{"compound": "Pt₃SSe₅", "space_group": "#156", "method": "rVV10", "remark": "without LO-TO splitting", "ω_max(Γ) [cm^-1]": 286}
{"compound": "Ti₃Au", "space_group": "#123", "system": "+1% biaxial strain parallel to (001)", "method": "r²SCAN", "relative change in the (001) interplanar spacing [%]": -1.591}